Simulation summary

We ran HSE06-D3(BJ)//r2SCAN+rVV10 on the reaction O-H* + SiH3(NiPr2) → O-SiH3* + HNiPr2 (first ligand exchange) on dried amorphous SiO2, with strained, exposed Si and 1.4 free OH per nm² (A_cell = 1.45 nm²) (remark: one patch of a glass that a learned potential made) and found that its energy of the slab's lowest unoccupied state relative to the vacuum level after reaction and removal of any gas-phase product is -1.96 eV.